[GGA-PBEsol] ordered Mg₀.₂Cd₀.₈O [P6₃mc, hexagonal]: calculated density = 5.954 g/cc, average nearest-neighbour interatomic distance = 2.126 Å, cell parameter a = 3.532 Å, cell parameter along the c axis = 28.60 Å, Cd-site bond length averaged over the 4 nearest neighbours = 2.184 Å